DFT results

orthorhombic Sr<sub>2</sub>NiBi [No. 62]
functional: PBEsol
remark: the magnetic order is undecided
magnetic moment per atom: 0.1 μ_B/atom

monoclinic Al<sub>39</sub>AsP<sub>40</sub> [No. 8]
functional: r2SCAN
magnetic moment per atom: 0.0 μ_B/atom